- GaIn4P2As3 (Imm2), +2% biaxial strain in the (001) plane: DFT-PBEsol wavenumber of the lowest-lying optical phonon at the Brillouin zone centre (negative if imaginary) 44.63 1/cm